DFT results

We ran DD-PBE0 on HSE06 geometries on a V_Si center in Si (charge -1, spin 1/2, about C2v symmetry, nucleus: Si with 3 Si at 2.35 to 2.40 Å, with the most spin, mean of 2 alike) (remark: not the lowest state that a search found; the ground state is unsure) and found that its net spin on the atom (in its Voronoi cell) is 0.238 electrons.